According to r2SCAN+rVV10, CoO(OH) (cobalt(III) oxyhydroxide) (space group Pmn21) has a formation enthalpy of -1.29 eV/atom.
According to DFT-r2SCAN, ZnSr4O5 (space group Pnma) has a formation enthalpy of -2.67 eV/atom.
At the DFT-r2SCAN level, Sn2C (space group Cmcm) shows a formation enthalpy of 0.36 eV/atom.
At the DFT-r2SCAN level, Zn2MgO3 (space group Cmc21) shows a formation enthalpy of -2.05 eV/atom.
At the DFT-r2SCAN level, Cr2Mn2BaF12 (space group R3m) shows a formation enthalpy of -3.21 eV/atom.
At the DFT-r2SCAN level, RbN (space group I41/amd) shows a formation enthalpy of -0.09 eV/atom.
According to r2SCAN+rVV10, NbSnBaN3 (space group P21/c) has a formation enthalpy of -0.92 eV/atom.
At the r2SCAN+rVV10 level, HfLaSbO5 (space group P21/c) shows a formation enthalpy of -3.12 eV/atom.
At the DFT-r2SCAN level, CoFeGe2 (space group R-3m) shows a formation enthalpy of -0.09 eV/atom.
According to DFT-r2SCAN, AuRuO2 (space group P-421m) has a formation enthalpy of -0.82 eV/atom.
At the DFT-r2SCAN level, BaCdPF (space group R-3m) shows a formation enthalpy of -2.03 eV/atom.
According to r2SCAN+rVV10, HfGa2Te5 (space group P21/m) (ISPIN = 1) has a formation enthalpy of -0.58 eV/atom.